Crystal & Space group & Case & Theory & Lowest q = 0 optical phonon frequency ν$_{opt}$ (minus sign if imaginary) [cm^-1] \\
\hline
rutile TiO2 & P42/mnm & -3% biaxial strain in the (001) plane, other dimensions held & Buckingham (force field) & 25.28 \\
TlCaCl3 & Pm-3m & on the lattice of CsCaCl3 & DFT-LDA & -54.62 \\
Co$_{2}$Zr & #227 & - & SevenNet-0 (machine-learned potential) & 95.81 \\
Al$_{2}$CuRh & #123 & - & DFT (PBEsol) & 131.5 \\
W2GeSiO8 & C2/m & - & SevenNet-0 (machine-learned potential) & 93.85 \\
ZrMg$_{7}$ & #225 & - & EAM (force field) & 94.69 \\
ordered Sn$_{0.125}$Si$_{0.375}$Ge$_{0.5}$ & #25 & (001) biaxial strain, ε = +2% & DFT (r2SCAN) & 69.92 \\
NbC & P63/mmc & - & MACE-MPA-0 (machine-learned potential) & 155.2 \\
cadmium dichloride & - & two-dimensional (2D) nanosheet, +0.8% in-plane biaxial strain & SevenNet-0 (machine-learned potential) & 107.5 \\
AlIn$_{2}$AsSb$_{2}$ & #156 & (0001) biaxial strain, ε = +3% & DFT (r2SCAN) & 38.16 \\
BeInN & #14 & - & DFT (PBEsol) & 48.89 \\
aluminum orthotantalate & #60 & - & DFT (r2SCAN) & 89.77 \\
MoTaN & #119 & - & PET-OMAD-S (machine-learned potential) & 153.1 \\
Ge2O3 & Cmcm & - & DFT-LDA & 49.94 \\
ReSTe & R3m & - & DFT-LDA & 107.7 \\
zinc aluminum sulfide & - & two-dimensional (2D) nanosheet & MACE-MPA-0 (machine-learned potential) & 40.58 \\